{"compound": "V2Co3Ni", "space_group": "Cmmm, No. 65", "system": "at 5 GPa", "method": "PBEsol", "remark": "without LO-TO splitting", "highest phonon wavenumber at q = 0 (without LO–TO splitting) [cm⁻¹]": 322}
{"compound": "HgAlAsSe", "space_group": "R3m, No. 160", "method": "SevenNet-0+D3(BJ) (machine-learned potential)", "remark": "without LO-TO splitting", "highest phonon wavenumber at q = 0 (without LO–TO splitting) [cm⁻¹]": 319}
{"compound": "Ba3SrTa2O9", "space_group": "P-3m1, No. 164", "system": "-2% biaxial strain in the (0001) plane", "method": "PBEsol", "remark": "without LO-TO splitting", "highest phonon wavenumber at q = 0 (without LO–TO splitting) [cm⁻¹]": 837}
{"compound": "YIr2Sn", "space_group": "I4/mmm, No. 139", "method": "r2SCAN", "remark": "without LO-TO splitting", "highest phonon wavenumber at q = 0 (without LO–TO splitting) [cm⁻¹]": 227}
{"compound": "Mg2LaHgP3", "space_group": "P63/mmc", "system": "-1.2% uniaxial strain along [11-20]", "method": "r2SCAN", "remark": "without LO-TO splitting", "highest phonon wavenumber at q = 0 (without LO–TO splitting) [cm⁻¹]": 370}
{"compound": "CsRbLi2S2", "space_group": "P4mm", "method": "PET-OMat-S (machine-learned potential)", "remark": "without LO-TO splitting", "highest phonon wavenumber at q = 0 (without LO–TO splitting) [cm⁻¹]": 364}
{"compound": "anti-CdI2-type Ta2C", "method": "HSE06", "remark": "without LO-TO splitting", "highest phonon wavenumber at q = 0 (without LO–TO splitting) [cm⁻¹]": 677}
{"compound": "InGa2AlN2P2", "space_group": "Pm, No. 6", "method": "r2SCAN", "remark": "without LO-TO splitting", "highest phonon wavenumber at q = 0 (without LO–TO splitting) [cm⁻¹]": 526}
{"compound": "Pb3GeO6", "space_group": "R-3, No. 148", "method": "r2SCAN", "remark": "without LO-TO splitting", "highest phonon wavenumber at q = 0 (without LO–TO splitting) [cm⁻¹]": 670}
{"compound": "NaSr2LaSe4", "space_group": "P2/m, No. 10", "system": "-0.5% biaxial strain in the (001) plane", "method": "PBEsol", "remark": "without LO-TO splitting", "highest phonon wavenumber at q = 0 (without LO–TO splitting) [cm⁻¹]": 180}
{"compound": "VGaF6", "space_group": "R-3, No. 148", "method": "r2SCAN", "remark": "without LO-TO splitting", "highest phonon wavenumber at q = 0 (without LO–TO splitting) [cm⁻¹]": 651}
{"compound": "CdSe", "space_group": "R3m, No. 160", "system": "on the lattice of CdS", "method": "PBEsol", "remark": "without LO-TO splitting", "highest phonon wavenumber at q = 0 (without LO–TO splitting) [cm⁻¹]": 232}
{"compound": "BaZnOSe", "space_group": "P3m1, No. 156", "system": "on the lattice of BaZnOTe", "method": "PET-MAD-S 1.6 (machine-learned potential)", "remark": "without LO-TO splitting", "highest phonon wavenumber at q = 0 (without LO–TO splitting) [cm⁻¹]": 504}
{"compound": "Ba2NbO4", "space_group": "I4/mmm, No. 139", "method": "MACE-MPA-0 (machine-learned potential)", "remark": "without LO-TO splitting", "highest phonon wavenumber at q = 0 (without LO–TO splitting) [cm⁻¹]": 472}
{"compound": "AlYSn2", "space_group": "I4/mmm", "method": "HSE06", "remark": "without LO-TO splitting", "highest phonon wavenumber at q = 0 (without LO–TO splitting) [cm⁻¹]": 226}
{"compound": "V4MoAl", "space_group": "P4/mmm, No. 123", "method": "PET-MAD-S 1.6 (machine-learned potential)", "remark": "without LO-TO splitting", "highest phonon wavenumber at q = 0 (without LO–TO splitting) [cm⁻¹]": 333}
{"compound": "AgAlF6", "space_group": "R-3, No. 148", "method": "PBEsol", "remark": "doubtful: the cells may be in different spin or electronic states, so their differences needn't come from the stated change; without LO-TO splitting", "highest phonon wavenumber at q = 0 (without LO–TO splitting) [cm⁻¹]": 555}
{"compound": "anti-NiAs-type NbN", "system": "+1.6% uniaxial strain along [0001], other dimensions held", "method": "HSE12", "remark": "without LO-TO splitting", "highest phonon wavenumber at q = 0 (without LO–TO splitting) [cm⁻¹]": 687}
{"compound": "Pb2Zn2Se3Te", "space_group": "C2, No. 5", "method": "r2SCAN", "remark": "without LO-TO splitting", "highest phonon wavenumber at q = 0 (without LO–TO splitting) [cm⁻¹]": 211}
{"compound": "zincblende MgTe", "system": "+6.75% shear strain between [001] and [110]", "method": "PBEsol", "remark": "without LO-TO splitting", "highest phonon wavenumber at q = 0 (without LO–TO splitting) [cm⁻¹]": 239, "experiment": "unstrained MgTe (phase not stated): zone-centre TO phonon = 235 cm⁻¹ (300 K, Raman spectroscopy)"}
{"compound": "NaTlFe2O4", "space_group": "C2, No. 5", "method": "PBEsol", "remark": "without LO-TO splitting", "highest phonon wavenumber at q = 0 (without LO–TO splitting) [cm⁻¹]": 668}
{"compound": "Ta4Au", "space_group": "Fmmm, No. 69", "system": "-3% biaxial strain in the (010) plane", "method": "r2SCAN", "remark": "without LO-TO splitting", "highest phonon wavenumber at q = 0 (without LO–TO splitting) [cm⁻¹]": 189}
{"compound": "In4Ga3Sb2As5", "space_group": "R3m, No. 160", "method": "PBEsol", "remark": "without LO-TO splitting", "highest phonon wavenumber at q = 0 (without LO–TO splitting) [cm⁻¹]": 249}
{"compound": "L12 TiCo3", "system": "+1.2% biaxial strain in the (110) plane", "method": "PET-OMat-S (machine-learned potential)", "remark": "without LO-TO splitting", "highest phonon wavenumber at q = 0 (without LO–TO splitting) [cm⁻¹]": 279}